When Pt4SiH2 (P4/mmm) is calculated with GGA-PBEsol, the electrical resistivity of a square nanowire 8 nm wide at 300 K is 10.5 μΩ cm.

We ran GGA-PBEsol on barium rhodium iridium phosphide (BaRhIrP2) (I-4m2) and found that its electrical resistivity of a square nanowire 8 nm wide at 300 K is 46.8 μΩ cm.

We ran GGA-PBEsol on NbSiSb (P4/nmm) and found that its electrical resistivity of a square nanowire 8 nm wide at 300 K is 60.5 μΩ cm.

We ran GGA-PBEsol on Ca2Pt intermetallic (Fm-3m) and found that its electrical resistivity of a square nanowire 8 nm wide at 300 K is 52.8 μΩ cm.

We ran GGA-PBEsol on La2LuTh intermetallic (P-3m1) and found that its electrical resistivity of a square nanowire 8 nm wide at 300 K is 63.7 μΩ cm.

When Cr3Si-type PtV3 is calculated with GGA-PBEsol, the electrical resistivity of a square nanowire 8 nm wide at 300 K is 148.3 μΩ cm.

We ran GGA-PBEsol on strontium rhodium silicide (SrRh2Si2) (I4/mmm) and found that its electrical resistivity of a square nanowire 8 nm wide at 300 K is 24.4 μΩ cm.

When RhCd2 intermetallic (P4/mmm) is calculated with GGA-PBEsol, the electrical resistivity of a square nanowire 8 nm wide at 300 K is 19.5 μΩ cm.

When Zr3OsGa5 intermetallic (P-62m) is calculated with GGA-PBEsol, the electrical resistivity of a square nanowire 8 nm wide at 300 K is 66.6 μΩ cm.

When MgPt2Cd intermetallic (P4/mmm) is calculated with GGA-PBEsol, the electrical resistivity of a square nanowire 8 nm wide at 300 K is 14.7 μΩ cm.

When Ti2RuOs intermetallic (Fm-3m) is calculated with GGA-PBEsol, the electrical resistivity of a square nanowire 8 nm wide at 300 K is 23.9 μΩ cm.

We ran GGA-PBEsol on beta-AlLi (Fd-3m) and found that its electrical resistivity of a square nanowire 8 nm wide at 300 K is 82.9 μΩ cm.